First-principles data

Task: estimate the r2SCAN+D4 result for AlGeH3CO3 [#148].
Answer: volume 11.2 A^3/atom